Calculations on orthorhombic W₄Ru₂CoCu in Amm2 (-2% uniaxial strain along [001]) with PBEsol (remark: doubtful) yield a strain energy per atom of 5.423 meV per atom. Calculations on orthorhombic Zr₂Co₂Li in Immm (-1% uniaxial strain along [010]) with MS2 (remark: doubtful: the average over energy may be far from the value at the Fermi level itself, and can even change the other way) yield a N(E) within ~0.2 eV of EF of 0.777 states/eV per atom. Calculations on Al8P5As3 in Pm with PBEsol (remark: without LO-TO splitting) yield a highest optical phonon frequency at Γ of 448 1/cm. Calculations on monoclinic Mg₂MoO₄ in C2/c with r²SCAN yield a net magnetic moment μ of 0.29 μB per atom. Calculations on IrCo2PdGa4 in R-3m with HSE12s yield a net magnetic moment μ of 0.41 μB per atom. Calculations on triclinic C₆H₈B₂Te₄ in P1̄ (at 1 GPa) with HSE06+D3 yield a calculated lowest direct band-gap energy E_dir of 2.063 eV. Calculations on ScSF in P63/mmc with PET-OMat-S (machine-learned potential) yield a volume of 14.8 Å^3/atom. With r²SCAN, we obtain for Fe3CoN4 in P-43m a 589 nm reflectivity of 67.07 % and an index of refraction at 193 nm of 1.151.